Computed values

LDA run on BaSi2-type strontium digermanide, neutral Ge vacancy (V_Ge) (site 2 of 3), Ge-rich limit, 24-atom supercell (remark: doubtful: it includes the strain energy of another functional's geometry) finished: formation enthalpy = 1.37 eV
PBEsol run on MgRhCu2 (P4/mmm), neutral Cu vacancy, 32-atom cell, from the pure elements finished: formation enthalpy = 1.41 eV
HSE06 run on intermetallic Ca2Mg3Zn (R-3m), neutral Mg vacancy (V_Mg), 24-atom host supercell, chemical potentials taken from the elemental phases (remark: doubtful: it includes the strain energy of another functional's geometry) finished: formation enthalpy = 0.89 eV
r2SCAN run on Y3ZrRh4 (P4/mmm), neutral Rh vacancy (8-fold site), 32-atom cell, from the pure elements finished: formation enthalpy = 1.72 eV
PBEsol run on Cd3PbS3Se (Cm), neutral Se vacancy (V_Se) (site 2 of 2), 32-atom host supercell, chemical potentials taken from the elemental phases finished: formation enthalpy = 1.98 eV
PET-MAD-S 1.6 (machine-learned potential) run on W2TaCN2 (P3m1), neutral N vacancy (V_N) (next to 3 Ta and 3 W), 24-atom host supercell, chemical potentials taken from the elemental phases finished: formation enthalpy = 2.06 eV
r²SCAN+rVV10 run on trigonal barium disilicide, neutral Ba antisite on the Si site (Ba_Si), Si-rich limit, 54-atom supercell finished: formation enthalpy = 4.36 eV
PET-OMAD-S (machine-learned potential) run on Mo4C3Si (Pmm2), neutral N interstitial, 32-atom cell, from the pure elements finished: formation enthalpy = 1.80 eV
PBEsol+D3(BJ) run on GaP (R-3m), neutral Ga vacancy, 28-atom cell, P-rich (remark: doubtful: it includes the strain energy of another functional's geometry) finished: formation enthalpy = 2.69 eV
HSE06 run on ScYAsSe (R3m), neutral Se vacancy (V_Se), 52-atom host supercell, chemical potentials taken from the elemental phases (remark: doubtful: it includes the strain energy of another functional's geometry) finished: formation enthalpy = 4.71 eV
HSE06 run on Zn5MgS3Se3 (Cm), neutral S vacancy (V_S) (next to 4 Zn), 36-atom host supercell, chemical potentials taken from the elemental phases finished: formation enthalpy = 4.00 eV
PET-OMat-S (machine-learned potential) run on Ni3CuAl2 (Cmmm), neutral Ni vacancy (next to 6 Al, 2 Cu and 4 Ni), 36-atom cell, from the pure elements finished: formation enthalpy = 1.50 eV
r²SCAN+SOC run on PtY8Se3S4 (R-3m), neutral S antisite on the Se site (S_Se), 32-atom host supercell, chemical potentials taken from the elemental phases (remark: doubtful: it includes the strain energy of another functional's geometry) finished: formation enthalpy = -0.48 eV
LDA run on MgCd5Te6 (magnesium cadmium telluride) (R3), neutral Te vacancy (V_Te) (site 1 of 4), 24-atom host supercell, chemical potentials taken from the elemental phases (remark: doubtful: it includes the strain energy of another functional's geometry) finished: formation enthalpy = 3.17 eV
optPBE-vdW run on intermetallic La5In3 (C2/c), neutral In vacancy (V_In) (next to 2 In and 8 La), La-rich limit, 32-atom supercell (remark: doubtful: it includes the strain energy of another functional's geometry) finished: formation enthalpy = 0.87 eV
r2SCAN run on Sc5Sb4Se (Immm), neutral interstitial Sc (Sc_i), 30-atom host supercell, chemical potentials taken from the elemental phases finished: formation enthalpy = 3.00 eV